DFT results

Task: estimate the DFT-LDA result for a neutral Hf vacancy (site 2 of 2) in Hf3ZrO8 (P-4m2) (48-atom cell).
Answer: M_tot per cell 4.001 Bohr magnetons and largest on-site spin moment 0.496 Bohr magnetons

Task: estimate the r2SCAN+D3(BJ) result for As_{S} (next to 3 Pt) in SnPtS4 (#164) (1-in-16 replacement).
Answer: M_tot per cell 0.938 Bohr magnetons and largest on-site spin moment 0.175 Bohr magnetons

Q: What does r2SCAN+rVV10 give for neutral Vac_{Pb} in PbCdSSe (#160) (28-atom simulation cell) (remark: doubtful)?
A: The M_tot per cell is 0.000 Bohr magnetons.

Q: What does GGA-PBE give for a neutral Co-on-Li antisite in layered LiCoO2 (R-3m) (under +2% of biaxial strain in the (0001) plane, 28-atom cell)?
A: The M_tot per cell is 2 Bohr magnetons and the largest on-site spin moment is 1.809 Bohr magnetons.

Task: estimate the GGA-PBE result for Ti_{Tl} in thallium arsenic selenide (#160) (1-in-12 replacement) (remark: doubtful: the moment doesn't fit the electron count, so bands are partly filled on this k-mesh).
Answer: M_tot per cell 0.750 Bohr magnetons and largest on-site spin moment 0.288 Bohr magnetons

Task: estimate the r²SCAN result for In_{Ti} (site 2 of 2) in lanthanum dititanate (#36) (1-in-8 replacement).
Answer: M_tot per cell 1 Bohr magnetons and largest on-site spin moment 0.502 Bohr magnetons

Q: What does LAK give for neutral Vac_{Lu} (7-fold site) in LuAP (#8) (30-atom simulation cell)?
A: The M_tot per cell is 3 Bohr magnetons and the largest on-site spin moment is 0.427 Bohr magnetons.

Q: What does TASK give for B_{Si} (site 2 of 2) in GeSi2N4 (#9) (1-in-8 replacement) (remark: doubtful)?
A: The M_tot per cell is 0.999 Bohr magnetons.

Task: estimate the HSE result for N substituting for O (next to 3 Cd and 1 Zn) in CdZnO2 (P3m1) (under -2.4% of biaxial strain in the (0001) plane (on the ordered crystal's own axes), 25% N) (remark: doubtful).
Answer: M_tot per cell 0.997 Bohr magnetons and largest on-site spin moment 0.699 Bohr magnetons

Q: What does GGA-PBEsol give for P substituting for O in ZnO (P42/mnm) (under +3% of biaxial strain in the (001) plane, 1 in 16)?
A: The M_tot per cell is 1 Bohr magnetons and the largest on-site spin moment is 0.214 Bohr magnetons.

Task: estimate the PBE+D3 result for Ge_{Ga} (next to 1 Ga and 3 Se) in InGa3Te2Se2 (#156) (1-in-12 replacement) (remark: doubtful: the moment doesn't fit the electron count, so bands are partly filled on this k-mesh).
Answer: M_tot per cell 0.728 Bohr magnetons and largest on-site spin moment 0.143 Bohr magnetons

Q: What does rVV10 give for N substituting for O (site 2 of 3) in CrO3 (Ama2) (16.7% N)?
A: The M_tot per cell is 1 Bohr magnetons and the largest on-site spin moment is 0.433 Bohr magnetons.

Q: What does r²SCAN give for B_{C} in CaZnC2O6 (#148) (1-in-8 replacement)?
A: The M_tot per cell is 1 Bohr magnetons and the largest on-site spin moment is 0.166 Bohr magnetons.

Task: estimate the GGA-PBE result for Sb substituting for Te in Li5GaN2Te (P4/mmm) (1 in 4) (remark: doubtful).
Answer: M_tot per cell 0.166 Bohr magnetons and largest on-site spin moment 0.030 Bohr magnetons

Task: estimate the GGA-PBEsol result for Sn_{Sb} in a sheet of BiSbSeTe2 (1-in-4 replacement) (remark: doubtful).
Answer: M_tot per cell 0.332 Bohr magnetons and largest on-site spin moment 0.042 Bohr magnetons

Task: estimate the GGA-PBE result for Zr_{Lu} (site 1 of 3) in YLuO3 (#156) (with 16.7% zirconium) (remark: doubtful: the moment doesn't fit the electron count, so bands are partly filled on this k-mesh).
Answer: M_tot per cell 0.889 Bohr magnetons and largest on-site spin moment 0.493 Bohr magnetons